DFT results

We ran r2SCAN+D3(BJ) on a sheet of yttrium monochloride (R-3m, no. 166) (1 layer) and found that its density of states within about 0.2 eV of the Fermi level is 1.803 states/eV per atom.
When LuMg (P-6m2, no. 187) is calculated with PBE (remark: doubtful), the density of states within about 0.2 eV of the Fermi level is 1.177 states/eV per atom.
When FeB-type titanium monosilicide is calculated with PW91, the density of states within about 0.2 eV of the Fermi level is 0.312 states/eV per atom.
When a (10-10)-oriented surface of NiAs-type scandium monotelluride (3.5 Å film) is calculated with PBEsol, the density of states within about 0.2 eV of the Fermi level is 1.046 states/eV per atom.
When a (100)-oriented surface of ordered Hf$_{0.8}$Zr$_{0.2}$C (C2/m, no. 12) (14.1 Å film) is calculated with PBEsol, the density of states within about 0.2 eV of the Fermi level is 0.381 states/eV per atom.
We ran revPBE on a (110)-oriented surface of B2 RuTi (Pm-3m, no. 221) (10.9 Å film) and found that its density of states within about 0.2 eV of the Fermi level is 0.691 states/eV per atom.
We ran revPBE on a (0001)-oriented surface of nickel disilicide (P-3m1, no. 164) (21.2 Å film) and found that its density of states within about 0.2 eV of the Fermi level is 0.433 states/eV per atom.
When CrHfN$_{3}$Ta (Imm2, no. 44) is calculated with AM05, the density of states within about 0.2 eV of the Fermi level is 0.414 states/eV per atom, the spin polarisation near the Fermi level is 1.62 % and the largest spin moment on one atom is 2.053 μB.
When a (11-20)-oriented surface of OS$_{2}$Ti$_{2}$ (P-6m2, no. 187) (10.0 Å film) is calculated with PBEsol, the density of states within about 0.2 eV of the Fermi level is 0.320 states/eV per atom.
When a (100)-oriented surface of D022 zirconium trialuminide (7.9 Å film) is calculated with LDA, the density of states within about 0.2 eV of the Fermi level is 0.654 states/eV per atom.
When a (11-20)-oriented surface of molybdenum mononitride (P6$_{3}$/mmc, no. 194) (7.1 Å film) is calculated with PBE, the density of states within about 0.2 eV of the Fermi level is 0.612 states/eV per atom.
When a (100)-oriented surface of CrGeTe$_{2}$ (Pnnm, no. 58) (6.8 Å film) is calculated with LDA (remark: doubtful), the density of states within about 0.2 eV of the Fermi level is 0.205 states/eV per atom and the spin polarisation near the Fermi level is 83.39 %.
We ran PBE on a (11-20)-oriented surface of CuPt (P-6m2, no. 187) (4.1 Å film) and found that its density of states within about 0.2 eV of the Fermi level is 1.290 states/eV per atom.
When the (001) surface of ScZn2 (I41/amd) (17.7 Å film) is calculated with PBE, the density of states within about 0.2 eV of the Fermi level is 0.742 states/eV per atom.
When C$_{3}$Ta$_{2}$V (Immm, no. 71) is calculated with LDA, the density of states within about 0.2 eV of the Fermi level is 0.446 states/eV per atom.
We ran PBEsol on a (001) film of nickel monosilicide (about 11 Å thick, with Pt for the outermost Ni) and found that its density of states within about 0.2 eV of the Fermi level is 0.402 states/eV per atom.
We ran PBEsol on a (110)-oriented surface of Ag$_{2}$GeLi (Fm-3m, no. 225) (4.5 Å film) and found that its density of states within about 0.2 eV of the Fermi level is 0.341 states/eV per atom.
When the (11-20) surface of TiCrSb2 (P-3m1) (8.1 Å film) is calculated with PBEsol, the density of states within about 0.2 eV of the Fermi level is 0.648 states/eV per atom, the spin polarisation near the Fermi level is 6.82 % and the largest spin moment on one atom is 3.145 μB.
We ran PBE on gamma-CuTi and found that its density of states within about 0.2 eV of the Fermi level is 0.624 states/eV per atom and its mean Fermi velocity is 3.793 10⁵ m/s.
We ran PBE on the (001) surface of Pd4Se (P-421c) (8.5 Å film) and found that its density of states within about 0.2 eV of the Fermi level is 0.716 states/eV per atom.
We ran WC on the (111) surface of beta-MgPd3 (Pm-3m) (4.5 Å film) and found that its density of states within about 0.2 eV of the Fermi level is 0.954 states/eV per atom.
We ran WC on bcc gold and found that its density of states within about 0.2 eV of the Fermi level is 0.281 states/eV per atom and its mean Fermi velocity is 14.08 10⁵ m/s.
When a sheet of 1T-niobium diselenide (4 layers) is calculated with PBE+D3(BJ), the density of states within about 0.2 eV of the Fermi level is 0.559 states/eV per atom.
When a sheet of tantalum ditelluride (P6$_{3}$/mmc, no. 194) (2 layers) is calculated with PBE+D3(BJ), the density of states within about 0.2 eV of the Fermi level is 0.716 states/eV per atom.